First-principles data

compound & system & theory & remark & result \\
\hline
gas-phase reaction Be(NMe2)2 → BeH(NMe2) + MeN=CH2 & - & CCSD(T)//PBE0-D3(BJ) & not checked against measurements; the saddle lies below the separated products & ΔH‡_298K for a single step 169.8 kJ mol⁻¹ \\
O vacancy near the amorphous Al$_2$O$_3$/amorphous InGaZnO$_4$ interface & 2.5 Å from interface 2 in a-InGaZnO$_4$, coordinated by 1 Ga, 2 In and 1 Zn, E$_F$ at the a-InGaZnO$_4$ VBM, chemical potential referenced to O$_2$ molecules & HISS & one site in one model; not converged with the cell's size; not checked against measurements & ΔH$_f$ (q = 0) 3.65 eV \\
amorphous InGaZnO$_4$ quenched at 3 K/ps & O atom (bonded to 1 In, 1 Ga and 1 Zn; 3.40 Å from the defect) at interstitial H (charge -1; as H on metal; nearest metals Zn at 1.7 Å, Ga at 1.8 Å, Ga at 3.0 Å, Zn at 3.3 Å and Ga at 3.3 Å) & LAK on r²SCAN geometries & such values missed their lab check; a learned potential made the glass; usually not the lowest form at this charge; includes a lasting rearrangement of the glass & ¹⁷O C_Q 5.23 MHz \\
perovskite SrHfO3 with 1 Hf vacancy and 2 O vacancies in 8 formula units & lowest arrangement found, stress-free, space group P1, pseudocubic axes a ≤ b ≤ c, single domain at 0 K and fixed strain & r²SCAN+rVV10 with PBEsol's Born charges and ε∞ & not checked against measurements & large-signal permittivity along b over ±1 MV/cm 24.5; polarisation response to a 1 MV/cm field along b, in the less polarisable sense 2.06 μC/cm²; stored energy density at 1 MV/cm along the b axis for the stiffer field polarity 1.02 J/cm³; ΔP$_b$ from 0 to 1 MV/cm (E ∥ b, softer sense) 2.09 μC/cm²; energy storage density at 1 MV/cm along b, in the softer direction 1.05 J/cm³ \\
reaction Mo((CH3)3CN)2(N(CH3)2)2* → Mo(CH3C(CH2)(CH3)N)((CH3)3CN)(N(CH3)2)2* + H* on Mo(110) precovered with 3.4 N(CH3)2 per nm² & 1.75 nm² surface supercell & rev-vdW-DF2 & this method missed its lab check on clean surfaces' barriers; the layer rearranges into a higher form than its reference, and a lower one may exist; it binds differently on the clean surface & TS energy shift, covered minus clean surface, gas-referenced 4.24 eV \\
polar o-Hf$_{0.5}$Zr$_{0.5}$O$_2$ co-doped on the cation sublattice with In (3.12%) and Ta (3.12%) & zero stress, single Hf$_{15}$Zr$_{15}$InTaO$_{64}$ SQS, homogeneous polarization switching via Pbcm, O ions crossing the cation planes & HSE06 on r²SCAN+rVV10 geometries & not checked against measurements & energy barrier to polarisation reversal, ΔE$_b$ 180.2 meV per formula unit \\
reaction Al(Cp)* → Al* + (Cp)* on Al-terminated θ-CuAl2(001) precovered with 10.9 Al per nm² & 1.46 nm² surface supercell & rev-vdW-DF2 & this method missed its lab check on clean surfaces' barriers; it binds differently on the clean surface; the clean surface's value is doubtful & TS energy shift, covered minus clean surface, gas-referenced -0.43 eV \\
bare W(110) surface & C atom (in C2H5; bonded to 3 H and C, and to W of the surface) of reacted EtI (split into C2H5 (on W) and I (on W)), 0.88 nm⁻² coverage & r²SCAN+rVV10 & other products may be lower & C-H bond length (min) 1.09 Å; largest bonded C–H distance 1.15 Å; bond distance R(C–C) 1.53 Å; C(adsorbate)-W(surface) bond distance 2.52 Å; vertical distance above the highest heavy atom of the adsorbate-free surface 2.6 Å \\
amorphous SiO$_2$ with a surface OH density of 4.1 nm⁻² & Cl atom (in a molecule with no bond to the surface; bonded to Hf; accepting 2 H bonds from O) of intact adsorbed HfCp2Cl2, 0.69 nm⁻² coverage & HSE06 ΔSCF on r²SCAN+rVV10 geometries & not checked against measurements; one small patch, and a learned potential made the glass; the surface is metastable, as it has a lower form & core-level Cl 2p3/2 binding-energy shift (relative to Cl bonded to Hf in gaseous HfCp2Cl2) 0.30 eV \\
the aqueous cleavage of the Si-O bond of Si(OSiH3)F2-OSiH3 (a cluster model of SiO2) by OH⁻ & 3 further explicit waters, etchant at 1 mol/L, associative path & PBE0-D3(BJ)/SMD//B3LYP-D4 & this method missed its lab check & ΔG‡ at 25 °C (maximum rise in G from the reactants or any prior minimum) 61.7 kJ mol⁻¹; log10 of the Eyring rate constant per bond (s⁻¹) at 25 °C and 1 M etchant 2.0 \\
V_O in a-In-Ga-Zn-O (In:Ga:Zn = 1:4:1) & averaged over sites & DD-PBE0 & a learned potential made the glass; may be too deep; leaves out levels buried in the valence band, so may be too shallow; some of its traps are shallow in r2SCAN, and may ionise in a larger cell & E$_d$ − E$_C$ (filled KS defect level), q = 0 -2.98 eV \\
SiClCH3* on the Ni-terminated δ-Ni2Si(100) surface (axes b < a < c) & - & rev-vdW-DF2 & some starts fell apart, so it may be short-lived & minimum bond length from adsorbed-species silicon to surface nickel 2.22 Å; minimum bond length from adsorbed-species chlorine to surface nickel 2.31 Å; length of the C–H bond in the adsorbed state 1.10 Å; length of the C–Si bond in the adsorbed state 1.88 Å; length of the Si–Cl bond in the adsorbed state 2.23 Å \\